DFT results

Q: What does B3LYP-D4/C-PCM with no outer waters give for [Hf(C2H3O2)2(OH)2(H2O)2](aq) (pentagonal bipyramidal, singlet, ligand bound by 3 carboxyl O; ligand, in any protonation state: acetate)?
A: The shortest bond length from Hf to the ligand's carboxyl O is 2.185 Å, the longest bond length from Hf to the ligand's carboxyl O is 2.291 Å, the shortest bond length from Hf to hydroxide is 1.994 Å, the longest bond length from Hf to hydroxide is 2.032 Å, the shortest bond length from Hf to water is 2.262 Å and the longest bond length from Hf to water is 2.291 Å.